{"compound": "CuGaSTe", "space_group": "I212121", "system": "-0.8% biaxial strain in the (010) plane", "method": "GGA-PBE", "calculated electronic band gap [eV]": 0.2}